Simulation summary

- gas-phase dissociative electron attachment e⁻ + SiF2(OMe) → SiF2⁻ + OCH3: PBE0-D3(BJ)//ωB97X-D3(BJ) (remark: not checked against measurements) thermochemical threshold energy at 0 K 2.38 eV
- low-density a-InGaZnO₄ model with ρ = 5.24 g·cm⁻³, O atom (neighbours Ga at 1.85 Å (which has 4 O), Zn at 1.87 Å (3 O), Zn at 1.99 Å (4 O)), defect-free, quenched sample 3, 1 eV broadening, energy scale calibrated to ZnO's measured peak: r2SCAN with a full core hole (remark: such values missed their lab check; a learned potential made the glass) onset of the O K-edge absorption (where the cross-section reaches 0.25 Mb) 532.04 eV, centroid of the O K-edge absorption (over 528 to 548 eV) 538.65 eV, peak energy of the O K-edge absorption (1st of 2 peaks) 535.2 eV, peak energy of the O K-edge absorption (2nd of 2 peaks) 539.1 eV
- reaction Ir(EtCp)* → Ir(cyclo[C(CHCH3)CHCHCHCH])* + H* on Ir(111): rev-vdW-DF2 (remark: this method puts whole depositions too far uphill) reaction energy (each species adsorbed separately) 0.16 eV
- reaction Mo(OH)Cl₃* + H* → MoCl₃* + H₂O* on the Mo(110) surface: optB88-vdW//rev-vdW-DF2 (remark: the same calculation in rev-vdW-DF2 missed its lab check; only an estimate, as no saddle converged; further bonds break past the saddle) activation barrier from the separately adsorbed reactants 1.88 eV
- W substituting for Al at the (101)[010] symmetric tilt grain boundary in θ-CuAl2, 1.08 solute atoms per nm²: RPBE (remark: not checked against measurements; a lower structure of the clean boundary exists) segregation energy from the same sort of site in bulk CuAl2 (negative if bound) (most stable site) -0.19 eV
- gaseous Mo(NtBu)(NMe2), name: (tert-butylimido)(dimethylamido)molybdenum: ωB97M-V//ωB97X-D3(BJ) change in the anion's energy on relaxing from the neutral's geometry -0.06 eV
- amorphous SiO₂ surface with an OH density of 4.1 nm⁻², inhibitor layer of butyltrihydroxysilane (bound by Si(nBu)(OH)3 + H* → SiC4H11O2* + H2O), 1.45 nm² cell: r2SCAN+rVV10 (remark: this method missed its lab check on layers' densities and losses; one patch of a glass that a learned potential made; the slab has a lower form) reaction energy per added molecule (from 0 to 0.7 per nm²) -1.05 eV, reaction energy per added molecule (from 0.7 to 1.4 per nm²) -0.76 eV, reaction energy per added molecule (from 1.4 to 2.1 per nm²) -0.75 eV, reaction energy per added molecule (from 2.1 to 2.8 per nm²) -0.77 eV, reaction energy per added molecule (from 2.8 to 3.4 per nm²) -0.40 eV
- gaseous CF3, name: trifluoromethyl radical: ωB97M-V//ωB97X-D3(BJ) C 2p share of the extra electron's orbital in the relaxed anion 35 %, C 2s share of the extra electron's orbital in the relaxed anion 31 %, F 2p share of the extra electron's orbital in the relaxed anion 27 %, share of the extra electron's orbital in the relaxed anion that lies outside the free atoms' occupied shells 6 %, root-mean-square radius of the extra electron's orbital in the relaxed anion 1.4 Å
- reactant complex of the gas-phase ligand exchange Ir(EtCp)(chd) + AlH3 → IrH(chd) + AlH2(EtCp), singlet; chd: 1,3-cyclohexadiene: r2SCAN-D4//ωB97X-D3(BJ) (remark: not checked against measurements) enthalpy at 298 K relative to the separated reactants -52.9 kJ/mol
- gaseous SiF3(NHMe), name: trifluoro(methylamino)silane: binary-encounter-Bethe (BEB) theory on Hartree-Fock orbitals with an ωB97M-V threshold (remark: not checked against measurements) electron-impact ionization rate coefficient (Maxwellian electrons, kT = 2 eV) 9.1e-17 m³/s, electron-impact ionization rate coefficient (Maxwellian electrons, kT = 3 eV) 8.3e-16 m³/s, electron-impact ionization rate coefficient (Maxwellian electrons, kT = 5 eV) 6.6e-15 m³/s, electron-impact ionization rate coefficient (Maxwellian electrons, kT = 10 eV) 4.4e-14 m³/s
- a-InGaZnO (In:Ga:Zn = 5:1:3), O atom (bonded to 1 In and 2 Zn; 3.34 Å from the defect) at an O vacancy holding one H (charge -1; as H on metal; the missing O was bonded to 1 Ga and 2 Zn; nearest metals In at 1.6 Å, In at 1.8 Å, Zn at 1.9 Å, Zn at 3.5 Å and In at 3.6 Å): HSE06 on r2SCAN geometries (remark: such values missed their lab check; a learned potential made the glass; it may ionize in a larger cell; metals trap two of the electrons, and in HSE06 such forms are almost never as stable as charge +1) quadrupole coupling C_Q of ¹⁷O 2.80 MHz
- Si-terminated ZrSi₂(021) slab with one Cu atom substituted for Si in its uppermost atomic plane, axes c < a < b: BEEF-vdW on rescaled rev-vdW-DF2 geometries (remark: the same calculation in rev-vdW-DF2 missed its lab check on pure metals; reference state: run without spin, though it may be magnetic) segregation energy (from the like site 5.6 Å deep, negative if this site is favored) 0.00 eV
- fluorinated monoclinic HfO2(001), with 7.6 bridging F per nm², recoil ejection of F from the surface, kick along the outward normal to the F atom, which has 2 F-Hf bonds to the surface and is outermost, 1.06 nm² cell at 0 K: r2SCAN molecular dynamics (remark: not checked against measurements) outward kinetic energy left to the F once it has escaped (estimated after a recoil of 10.57 eV) 2.42 eV
- Co substituting for Si at the Σ3 (112)[1-10] symmetric tilt grain boundary in fluorite CoSi2, one antisite atom per 1.04 nm²: DFT-PBEsol (remark: not checked against measurements; the fracture surfaces are metastable) Rice-Wang change in the work of separation per antisite atom (negative if embrittling) (antisite atom at its most stable site on either fracture surface) -1.05 eV
- cubic RhAl (No. 221), Cl trapped at a vacancy of Rh, Cl next to 8 Al and 5 Rh, including the vacancy's formation, Cl taken from Cl2 gas, removed Rh referred to the pure element: r2SCAN+rVV10 on rescaled r2SCAN geometries (remark: not checked against measurements) solution energy (without zero-point energy) 4.69 eV, solution energy (with zero-point energy from r2SCAN) 4.70 eV
- Si₂H₆* → SiH₃SiH₂* + H* on the Si-terminated tetragonal WSi₂(112) surface: RPBE//rev-vdW-DF2 (remark: not checked against measurements) reaction energy (each species adsorbed separately) -1.25 eV
- the gas-phase ligand exchange IrCl(CO)3 + Zn(C2H5)2 → Ir(C2H5)(CO)3 + Zn(C2H5)Cl: PBE0-D3(BJ)//ωB97X-D3(BJ) (remark: not checked against measurements) reaction enthalpy at 298 K -49.7 kJ/mol
- cubic NiAl (No. 221), randomly placed interstitial N atoms, 11.8 per 100 lattice sites, atoms at rest, averaged over directions: r2SCAN + Kubo-Greenwood on PBEsol geometries (remark: not checked against measurements) residual resistivity 166 μΩ cm, residual resistivity per defect concentration 14 μΩ cm per % of sites
- amorphous Ga₂O₃, Ga atom (bonded to 5 O; 3.79 Å from the defect) at an O vacancy holding one H (charge -1; as H on metal; the missing O was bonded to 3 Ga; nearest metals Ga at 1.6 Å, Ga at 1.9 Å, Ga at 2.4 Å, Ga at 3.2 Å and Ga at 3.5 Å): DFT-r2SCAN (remark: not checked against measurements; a learned potential made the glass; metals trap two of the electrons, and in HSE06 such forms are almost never as stable as charge +1; without the cell's charged background, about 0.2 eV higher per unit of positive charge; with the core hole its sign may differ) initial-state Ga 1s binding-energy shift (relative to its element's mean in the defect-free film) 0.33 eV, initial-state Ga 1s binding-energy shift (relative to the same atom without the defect) 0.39 eV
- amorphous gallium zinc oxide with an atomic Ga:Zn ratio of 1:2, Ga atom (bonded to 4 O; 3.93 Å from the defect) at an O vacancy holding two H (charge 0; as two H on metals; the missing O was bonded to 1 Ga and 3 Zn; nearest metals Zn at 1.6 Å, Ga at 1.9 Å, Zn at 1.9 Å, Zn at 3.0 Å and Zn at 3.2 Å): DFT-r2SCAN (remark: such values missed their lab check; a learned potential made the glass) quadrupole coupling C_Q of ⁷¹Ga 30.1 MHz, field-gradient asymmetry η 0.56
- Ga₀.₇₅Sc₀.₂₅N (wurtzite), Y content 16.7% of cation sites, stress-free, one quasi-random Ga28Sc12Y8N48 cell: r2SCAN+rVV10 (remark: this method missed its lab check) optical permittivity perpendicular to c 5.96, optical permittivity along c 6.08
- wurtzite-type CoO(0001) surface with a bridging OH coverage of 5.7 nm⁻² (model of the native oxide of Co), MoO2Cl2 adsorbed, 1.40 nm² cell: transition-state theory on r2SCAN+rVV10 (remark: not checked against measurements; includes a rearrangement of the surface) Arrhenius activation energy of molecular desorption (250 °C) 2.98 eV, log10 of the prefactor of molecular desorption in s⁻¹ (250 °C) 17.6, log10 of the rate constant of molecular desorption in s⁻¹ (150 °C) -17.9, log10 of the rate constant of molecular desorption in s⁻¹ (250 °C) -11.1, log10 of the rate constant of molecular desorption in s⁻¹ (350 °C) -6.5, log10 of the rate constant of molecular desorption in s⁻¹ (450 °C) -3.2
- electron-attachment-induced cleavage of vapor-phase SnH₂I₂ into neutral SnH₂I and the atomic iodine anion: PBE0-D3(BJ)//ωB97X-D3(BJ) (remark: not checked against measurements) thermochemical threshold energy at 0 K -0.31 eV
- V_O + SH complex near the a-Al₂O₃/a-InGaZnO₄ interface, 0.6 Å into the amorphous Al2O3 from interface 1: DFT-r2SCAN (remark: one site in one model; one charge is only metastable; the glass itself may hold the carrier; the passivant doesn't stay bonded at the defect; includes a wider rearrangement of the stack; the same calculation in HSE06 missed its lab check) transition level above valence band of amorphous InGaZnO4 (+2/+1) 0.09 eV
- the gas-phase dissociative electron attachment e⁻ + WO2Cl → WO2 + Cl⁻: PBE0-D3(BJ)//ωB97X-D3(BJ) (remark: not checked against measurements) thermochemical threshold energy at 0 K 1.37 eV
- diamond-cubic Ge (Fd-3m), Ga on Ge's site next to a vacancy of Ge, net spin 0 μB at charge -1 and 1 μB at charge -2: HISS (remark: the spin is unsure; this method missed its lab check) transition level above valence band (-1/-2) 0.50 eV, transition level below conduction band (-1/-2) 0.57 eV
- PF₃⁻ + W(CO)₄ fragmentation channel in DEA to gaseous W(CO)₄(PF₃): B2GP-PLYP-D3(BJ)//ωB97X-D3(BJ) (remark: not checked against measurements) thermochemical threshold energy at 0 K 2.27 eV
- InGaZnO4 (R3m) with Lu on 25% of the In sites (3.1×10²¹ cm⁻³), crystal with Ga and Zn in separate layers, periodic array of neutral dopants, at the undoped r2SCAN lattice, no spin-orbit coupling: DFT-r2SCAN (remark: the same calculation in HSE06 missed its lab check) calculated change in the band gap on doping (between the host-like band edges) 0.282 eV
- θ-TaN(0001), with a full layer of NH in the places of the next N, 0.89 nm² cell: r2SCAN+rVV10 work function 2.92 eV
- gaseous butylphosphonic acid (BuPO3H2), P atom (bonded to 3 O and C), isolated molecule: RPBE ΔSCF on r2SCAN+rVV10 geometries core-level P 2p3/2 binding energy (from the vacuum level, calibrated to one measured line) 138.98 eV, core-level P 2p3/2 binding-energy shift (relative to P bonded to 3 H in gaseous PH3) 1.94 eV
- gaseous CH3NHCHCH2: PBE0-D3(BJ) dipole moment 1.78 D, HOMO energy -5.81 eV, calculated HOMO-LUMO gap 5.60 eV, zero-point energy 256.5 kJ/mol, standard entropy at 298 K 297 J/(mol K)
- silicon (100)-(2×1) with a single chlorine on each dimer atom, etch step Cl2(g) → Cl (held as an anion, near the surface but with no covalent bond to it) + Cl (on the site's own Si and its neighbour Si), with the surface's Si-Si (the named bond) parted (the first reaction of Cl2 near the Si-Si dimer bond of (*Si)2(*SiCl)SiCl), 1.18 nm² cell: transition-state theory on rev-vdW-DF2//r2SCAN+rVV10 (remark: r2SCAN+rVV10 missed its lab check on barriers; another bond may react more easily) log10 of the rate of crossing the barrier in s⁻¹ (from the gas at 1 Torr, per free site, 25 °C) -5.0, log10 of the rate of crossing the barrier in s⁻¹ (from the gas at 1 Torr, per free site, 250 °C) -1.8, log10 of the rate of crossing the barrier in s⁻¹ (from the gas at 1 Torr, per free site, 600 °C) 0.1, log10 of the rate constant of crossing the barrier in s⁻¹ (from the adsorbed state, 25 °C) 2.3, log10 of the rate constant of crossing the barrier in s⁻¹ (from the adsorbed state, 250 °C) 6.2